Relaxed structures from a DFT study of these cases:
- a layer of atomic N on the Si/Ti-terminated C54-TiSi2(131) surface; axes a < b < c, 9.5 N atoms/nm²
- subsurface interstitial N under the Si/Ti-terminated C54-TiSi2(131) surface; axes a < b < c
- inward diffusion of N at the Si/Ti-terminated C54-TiSi2(131) surface; axes a < b < c
- outward diffusion of N at the Si/Ti-terminated C54-TiSi2(131) surface; axes a < b < c
- the transition state for diffusion of N into the Si/Ti-terminated C54-TiSi2(131) surface; axes a < b < c

They can include metastable forms, forms that only their symmetry keeps from distorting, and reference structures, such as a clean host or a free molecule. Many lattices were held, and may come from another functional. Learned potentials proposed many of the starting structures, and made any amorphous part.

A slab (7 N, 40 Si and 20 Ti atoms), relaxed in rev-vdW-DF2 with the first 18 atoms held:
67
Lattice="8.3057 0 0 -4.139 8.8658 0 0 0 23.3" pbc="T T F"
Si -1.577 3.965 5.5
Si 1.216 3.954 5.54
Ti 3.972 3.96 5.52
Ti -2.25 8.393 5.52
Si 0.507 8.398 5.5
Si 3.299 8.387 5.54
Si 0.493 1.588 6.075
Si 3.285 1.577 6.115
Ti 6.042 1.582 6.095
Ti -0.18 6.015 6.095
Si 2.576 6.021 6.075
Si 5.368 6.01 6.115
Ti -0.194 3.316 7.821
Si 2.562 3.321 7.801
Si 5.355 3.31 7.841
Si -0.868 7.743 7.841
Ti 1.889 7.749 7.821
Si 4.646 7.754 7.801
Si 4.608 0.961 8.31
Si -1.606 5.396 8.329
Ti 1.861 0.943 8.366
Si 7.427 0.93 8.383
Si 1.204 5.362 8.38
Ti 3.95 5.373 8.371
Si 1.196 2.654 10.147
Ti 3.949 2.687 10.106
Si 6.701 2.677 10.073
Ti -2.276 7.11 10.127
Si 0.477 7.096 10.072
Si 3.281 7.078 10.151
Si 0.453 0.303 10.66
Si 3.252 0.306 10.661
Ti 6.022 0.274 10.652
Ti -0.187 4.713 10.706
Si 2.55 4.735 10.667
Si 5.336 4.743 10.714
Si 5.359 2.032 12.327
Si 2.567 2.053 12.416
Si -0.876 6.466 12.377
Ti 1.847 6.456 12.422
Ti -0.198 2.009 12.478
Si 4.598 6.461 12.55
Si 0.468 8.545 12.79
Si -1.596 4.097 12.865
Si 1.274 4.045 13.033
Ti 4.022 4.073 12.984
Si 3.292 8.462 13.02
Ti -2.241 8.557 12.961
Si 6.543 1.428 14.465
Si 0.522 5.784 14.626
Ti 3.886 1.261 14.73
Ti -2.276 5.661 14.826
Si 0.846 1.168 14.876
Si -1.138 7.827 15.221
Ti 1.614 8.01 15.225
Ti -0.41 3.437 15.297
Si 5.089 3.435 15.346
Si 4.41 8.06 16.001
N 0.084 8.708 16.041
N -1.899 4.246 16.121
N -2.472 7.15 16.125
N 1.063 2.377 16.157
N 3.856 2.628 16.204
Si 2.203 5.843 16.498
N 2.998 7.341 16.574
Si 2.393 3.203 16.73
N 2.323 4.618 17.581

A slab (7 N, 40 Si and 20 Ti atoms), relaxed in rev-vdW-DF2 with the first 18 atoms held:
67
Lattice="8.3057 0 0 -4.139 8.8658 0 0 0 23.3" pbc="T T F"
Si -1.577 3.965 5.5
Si 1.216 3.954 5.54
Ti 3.972 3.96 5.52
Ti -2.25 8.393 5.52
Si 0.507 8.398 5.5
Si 3.299 8.387 5.54
Si 0.493 1.588 6.075
Si 3.285 1.577 6.115
Ti 6.042 1.582 6.095
Ti -0.18 6.015 6.095
Si 2.576 6.021 6.075
Si 5.368 6.01 6.115
Ti -0.194 3.316 7.821
Si 2.562 3.321 7.801
Si 5.355 3.31 7.841
Si -0.868 7.743 7.841
Ti 1.889 7.749 7.821
Si 4.646 7.754 7.801
Si 4.611 0.966 8.326
Si -1.608 5.386 8.313
Ti 1.869 0.943 8.367
Si 7.423 0.934 8.367
Si 1.206 5.359 8.386
Ti 3.955 5.372 8.379
Si 1.201 2.657 10.149
Ti 3.953 2.682 10.131
Si 6.712 2.664 10.077
Ti -2.285 7.117 10.067
Si 0.473 7.092 10.065
Si 3.249 7.107 10.086
Si 0.462 0.303 10.633
Si 3.252 0.3 10.697
Ti 6.009 0.277 10.667
Ti -0.21 4.714 10.737
Si 2.548 4.736 10.684
Si 5.384 4.731 10.723
Si 4.581 6.497 12.26
Ti -0.19 1.995 12.411
Si 5.356 2.018 12.369
Si -0.86 6.446 12.411
Si 2.593 2.072 12.501
Ti 1.909 6.418 12.522
Si -1.598 4.003 12.931
Si 0.482 8.508 12.861
Si 3.281 8.503 12.906
Si 1.227 4.013 13.02
Ti 4 4.108 13.028
Ti -2.258 8.611 13.056
N -2.379 6.672 13.481
Si 6.672 1.366 14.478
Si 0.434 5.771 14.621
Ti 4.03 1.208 14.817
Si 3.065 5.62 14.934
Si 0.848 1.096 15.056
Ti -2.139 5.68 15.211
Ti 1.833 7.903 15.24
Si 5.307 3.339 15.301
Ti -0.386 3.415 15.275
Si -0.86 7.841 15.574
Si 2.511 3.537 15.881
N 3.409 6.957 16.03
N 1.18 2.517 16.068
N 3.952 2.677 16.133
N 0.446 8.731 16.208
N -1.824 4.123 16.305
N -2.12 7.181 16.52
Si -3.622 8.013 16.459

A slab (7 N, 40 Si and 20 Ti atoms), relaxed in rev-vdW-DF2 with the first 18 atoms held:
67
Lattice="8.3057 0 0 -4.139 8.8658 0 0 0 23.3" pbc="T T F"
Si -1.577 3.965 5.5
Si 1.216 3.954 5.54
Ti 3.972 3.96 5.52
Ti -2.25 8.393 5.52
Si 0.507 8.398 5.5
Si 3.299 8.387 5.54
Si 0.493 1.588 6.075
Si 3.285 1.577 6.115
Ti 6.042 1.582 6.095
Ti -0.18 6.015 6.095
Si 2.576 6.021 6.075
Si 5.368 6.01 6.115
Ti -0.194 3.316 7.821
Si 2.562 3.321 7.801
Si 5.355 3.31 7.841
Si -0.868 7.743 7.841
Ti 1.889 7.749 7.821
Si 4.646 7.754 7.801
Si 4.608 0.959 8.325
Si -1.619 5.404 8.316
Ti 1.871 0.939 8.358
Si 7.434 0.925 8.374
Si 1.208 5.362 8.377
Ti 3.949 5.379 8.359
Si 6.725 2.632 10.069
Ti 3.946 2.662 10.121
Si 0.473 7.111 10.072
Si 3.287 7.126 10.121
Si 1.236 2.629 10.16
Ti -2.264 7.102 10.207
Si 0.45 0.333 10.635
Ti -0.166 4.666 10.629
Si 2.546 4.748 10.638
Si 5.363 4.675 10.623
Si 3.271 0.326 10.726
Ti 6.014 0.294 10.689
Si 4.472 6.398 12.212
Ti -0.19 2.039 12.423
Si 5.337 2.041 12.378
Si -0.623 6.274 12.384
Si 2.572 2.089 12.473
Ti 1.905 6.514 12.472
N -2.206 6.984 12.552
Si -1.601 4.029 12.778
Si 0.474 8.593 12.919
Si 1.238 4.071 12.995
Ti 3.962 4.141 13.026
Si 3.268 8.577 13.005
Ti -2.304 8.765 13.416
Si 6.648 1.522 14.548
Ti -2.331 5.799 14.465
Si 0.464 5.918 14.56
Ti 4.009 1.369 14.92
Si 3.052 5.78 14.942
Si 0.794 1.435 15.195
Si 5.195 3.566 15.284
Ti -0.483 3.673 15.256
Si -0.741 7.838 15.285
Ti 1.817 8.051 15.307
N -2.391 7.505 15.455
Si 2.458 3.773 16.015
N -1.945 4.61 16.015
N 3.309 7.067 16.129
N 1.047 2.869 16.211
N 3.897 2.888 16.205
N 0.28 8.83 16.228
Si -3.698 8.181 16.393
